rSCAN run on Ti3Ta2Zn in Cmmm (remark: doubtful: the cells may differ in a second way, such as a distortion that only some of them made, so their differences needn't come from the stated change) finished: density of states within about 0.2 eV of the Fermi level = 1.131 states/eV per atom
SCAN run on CGe3Pb3Sn in P3m1 finished: density of states within about 0.2 eV of the Fermi level = 0.254 states/eV per atom
PBEsol+D3(BJ) run on AuSbSr in P-6m2, uniaxial strain ∥ [11-20]: +0.8% finished: density of states within about 0.2 eV of the Fermi level = 0.191 states/eV per atom
optB88-vdW run on BInTa3 in Pm-3m finished: density of states within about 0.2 eV of the Fermi level = 1.048 states/eV per atom
HSE06 hybrid DFT run on ordered VTa0.5Nb0.5C2 in Pmmm finished: density of states within about 0.2 eV of the Fermi level = 0.366 states/eV per atom
GGA-PBEsol run on Cs2H6KRu in Fm-3m finished: density of states within about 0.2 eV of the Fermi level = 0.762 states/eV per atom, spin polarisation near the Fermi level = -100 %, shear modulus (Hill average) = 13.27 GPa, Young's modulus (Hill average) = 33.42 GPa, elastic constant C11 = 37.85 GPa, elastic constant C12 = 15.75 GPa
GGA-PBEsol run on Al5Ru in P2/m finished: density of states within about 0.2 eV of the Fermi level = 0.406 states/eV per atom, shear modulus (Hill average) = 60.97 GPa, Young's modulus (Hill average) = 156.9 GPa, Poisson's ratio (Hill average) = 0.287, longitudinal speed of sound in a polycrystal = 6.831 km/s, transverse speed of sound in a polycrystal = 3.736 km/s
r2SCAN meta-GGA run on GePd5Sb in P4/mmm finished: density of states within about 0.2 eV of the Fermi level = 0.349 states/eV per atom
HSE12s+SOC run on RhRu7 in Fm-3m finished: density of states within about 0.2 eV of the Fermi level = 0.818 states/eV per atom
r2SCAN meta-GGA run on Ge2La2ScZr in Immm, at 8 GPa finished: density of states within about 0.2 eV of the Fermi level = 1.096 states/eV per atom
GGA-PBEsol run on CaInLiY in F-43m finished: density of states within about 0.2 eV of the Fermi level = 0.645 states/eV per atom, mean Fermi velocity = 3.557 10⁵ m/s, shear modulus (Hill average) = 27.11 GPa, Young's modulus (Hill average) = 66.61 GPa, elastic constant C11 = 61.96 GPa, elastic constant C12 = 30.39 GPa
GGA-PBEsol run on Pb2Fe2OS2F2 in I4/mmm, at 2 GPa finished: density of states within about 0.2 eV of the Fermi level = 0.517 states/eV per atom, largest spin moment on one atom = 2.871 μB
HSE06 hybrid DFT run on La2Mg in P4/mmm finished: density of states within about 0.2 eV of the Fermi level = 0.911 states/eV per atom
r2SCAN meta-GGA run on MgGe2 in R-3m, on the lattice of MgSi2 finished: density of states within about 0.2 eV of the Fermi level = 0.228 states/eV per atom, mean Fermi velocity = 7.878 10⁵ m/s
DFT-LDA run on Al2CuW3 in P2/m, with the lattice vectors of Ti3CuAl2 finished: density of states within about 0.2 eV of the Fermi level = 0.680 states/eV per atom
vdW-DF2 run on WMo5N3 in P3m1 finished: density of states within about 0.2 eV of the Fermi level = 0.630 states/eV per atom
GGA-PBEsol run on B4TaZr in P6/mmm finished: density of states within about 0.2 eV of the Fermi level = 0.217 states/eV per atom, shear modulus (Hill average) = 232.9 GPa, Young's modulus (Hill average) = 548.5 GPa, elastic constant C11 = 603.5 GPa, elastic constant C12 = 105.0 GPa, elastic constant C13 = 166.4 GPa
AM05 run on AuCuZr2 in P4/mmm (remark: doubtful) finished: density of states within about 0.2 eV of the Fermi level = 1.176 states/eV per atom
r2SCAN meta-GGA run on ZrSiSb2 in Amm2 (remark: doubtful) finished: density of states within about 0.2 eV of the Fermi level = 0.108 states/eV per atom, Drude plasma energy (mean over directions) = 2.408 eV
GGA-PBEsol run on CuPd2Zr in I4/mmm, with the lattice vectors of ZrPd2Au finished: density of states within about 0.2 eV of the Fermi level = 0.411 states/eV per atom, mean Fermi velocity = 4.979 10⁵ m/s, Drude plasma energy (mean over directions) = 4.372 eV, Drude plasma energy (in the basal plane) = 4.448 eV, Drude plasma energy (along c) = 4.215 eV, resistivity times mean free path, ρλ (mean over directions) = 14.39 10⁻¹⁶ Ω m²
GGA-PBEsol run on AlIn3N3Sb in P3m1 finished: density of states within about 0.2 eV of the Fermi level = 0.141 states/eV per atom, shear modulus (Hill average) = 32.08 GPa, Young's modulus (Hill average) = 86.63 GPa, elastic constant C11 = 144.8 GPa, elastic constant C12 = 76.33 GPa, elastic constant C13 = 67.46 GPa
r2SCAN meta-GGA run on YNi2GeP in I4mm finished: density of states within about 0.2 eV of the Fermi level = 0.432 states/eV per atom, Drude plasma energy (mean over directions) = 4.755 eV, Drude plasma energy (in the basal plane) = 4.181 eV, Drude plasma energy (along c) = 5.733 eV, resistivity times mean free path, ρλ (mean over directions) = 12.25 10⁻¹⁶ Ω m², resistivity times mean free path, ρλ (in the basal plane) = 14.80 10⁻¹⁶ Ω m²
GGA-PBEsol run on AsGa2In2N3 in Cm finished: density of states within about 0.2 eV of the Fermi level = 0.117 states/eV per atom, shear modulus (Hill average) = 35.81 GPa, Young's modulus (Hill average) = 96.63 GPa, Poisson's ratio (Hill average) = 0.349, Vickers hardness (empirical estimate) = 5.407 GPa, longitudinal speed of sound in a polycrystal = 4.928 km/s
DFT-LDA run on CuO in P42/mmc, +2.4% uniaxial strain along [001] finished: density of states within about 0.2 eV of the Fermi level = 0.561 states/eV per atom, mean Fermi velocity = 3.010 10⁵ m/s, energy relative to the unstrained cell = 4.558 meV/atom, uniaxial stress, positive in tension = 5.935 GPa
DFT-LDA run on HfTiSe2Te2 in Pm, +1.5% biaxial strain in the (100) plane, other dimensions held finished: density of states within about 0.2 eV of the Fermi level = 0.345 states/eV per atom
r2SCAN+SOC run on ordered CaIn0.5Ga0.5N in P4mm finished: density of states within about 0.2 eV of the Fermi level = 0.131 states/eV per atom
HSE06 hybrid DFT run on AlAuCsF6 in C2 finished: density of states within about 0.2 eV of the Fermi level = 0.568 states/eV per atom
GGA-PBEsol run on L12 FePt3, +3% strain along the [110] axis, no transverse cell relaxation (remark: not the ground state) finished: density of states within about 0.2 eV of the Fermi level = 1.154 states/eV per atom, mean Fermi velocity = 3.032 10⁵ m/s, spin polarisation near the Fermi level = -41.68 %, largest spin moment on one atom = 3.314 μB, energy relative to the unstrained cell = 14.49 meV/atom, uniaxial stress, positive in tension = 10.18 GPa; vs experimental value: unstrained FePt3 (Pm-3m): ordered moment 3.3 μB (for Fe)
PBEsol+SOC run on NbSn2Ta2 in P4/mbm finished: density of states within about 0.2 eV of the Fermi level = 0.631 states/eV per atom
AM05 run on ordered Ba0.5Sr1.5Zn in P4mm, uniaxial strain ∥ [001]: +2% finished: density of states within about 0.2 eV of the Fermi level = 0.849 states/eV per atom
r2SCAN meta-GGA run on Al5NiPd4 in P4/mmm, with the lattice vectors of NiCu4Al5 finished: density of states within about 0.2 eV of the Fermi level = 0.300 states/eV per atom
HSE06 hybrid DFT run on CaRuSi2 in P4/mmm finished: density of states within about 0.2 eV of the Fermi level = 0.282 states/eV per atom, mean Fermi velocity = 3.206 10⁵ m/s, shear modulus (Hill average) = 74.28 GPa, Young's modulus (Hill average) = 185.2 GPa, elastic constant C11 = 236.2 GPa, elastic constant C12 = 47.30 GPa